{"compound": "SrCa₃O₄", "space_group": "R3̄m, #166", "method": "r²SCAN", "remark": "without LO-TO splitting", "maximum zone-center phonon frequency (no LO-TO splitting) [cm^-1]": 525}
{"compound": "Ti₂NbBi", "space_group": "P4₂/mmc, #131", "method": "LDA", "volume [Å^3/atom]": 18}
{"compound": "Rb₂HfS₃", "space_group": "Pnma, #62", "method": "r²SCAN+rVV10", "compression modulus [GPa]": 28}
{"compound": "olivine-type Mg₂SiS₄", "space_group": "Pnma, #62", "method": "Boltzmann equation in r²SCAN", "off-diagonal share of the lattice thermal conductivity at 300 K from r2SCAN Boltzmann transport [%]": 9.00, "ratio of maximum to minimum directional lattice thermal conductivity at 300 K from the Boltzmann transport equation with the r2SCAN functional": 2.04, "r2SCAN BTE phonon thermal conductivity κ_ph in the direction of poorest heat conduction at 300 K [W/m·K]": 3.21, "average frequency-normalised phonon linewidth at 300 K (Boltzmann transport, r2SCAN) [%]": 1.50, "average lattice thermal conductivity at 300 K (r2SCAN) [W/m·K]": 4.7}
{"compound": "defect chalcopyrite HgGa₂Se₄ (100)", "space_group": "I4̄, #82", "method": "r²SCAN", "surface energy σ [J m⁻²]": 0.4}
{"compound": "Zr₄MoC₄", "space_group": "I4/m, #87", "method": "anisotropic Eliashberg theory in r²SCAN", "anisotropic Eliashberg T_c (r2SCAN) [K]": 2.3}
{"compound": "ScCdIn₂", "space_group": "P4/mmm, #123", "method": "PBEsol", "phonon-limited electrical resistivity at 300 K in the lowest-resistivity direction [μΩ-cm]": 9.15, "resistivity anisotropy ρ_max/ρ_min": 1.10, "phonon-limited electrical resistivity at 77 K from the Ziman formula [μΩ-cm]": 1.71, "relative temperature coefficient of the electron-phonon resistivity, d(ln ρ)/dT, at 300 K [% per K]": 0.355, "τ_Drude(300 K) [fs]": 18.8, "plasma frequency (PBEsol) [eV]": 5.16}
{"compound": "Er₆BeS₅", "space_group": "C2/m, #12", "method": "r²SCAN", "heat of formation [eV atom⁻¹]": -1.9}
{"compound": "Hf₂NbIn", "space_group": "P4/mmm, #123", "system": "substrate: Ni(001)", "method": "r²SCAN+rVV10", "misfit strain for the best simple lattice match to Ni(001) [%]": 1.1, "epitaxial strain on nickel (001) at the optimal symmetry-conserving lattice match [%]": 1.1, "epitaxial strain on Ni(001) (best simple symmetry-preserving lattice match) [%]": 1.1, "smallest commensurate supercell area on Ni(001) with at most 2% strain [Å²]": 12}
{"compound": "BaYAgSe3", "space_group": "Cmcm", "method": "r²SCANh", "magnetic moment [μB/atom]": 0.0}
{"compound": "ScReSi", "space_group": "Pnma", "method": "r²SCAN, from the optical spectrum", "intraband plasma frequency [eV]": 2.53}
{"compound": "BeHgSi2As4", "space_group": "I-4", "method": "r²SCAN", "modulus of elasticity in shear [GPa]": 47, "elastic modulus [GPa]": 117}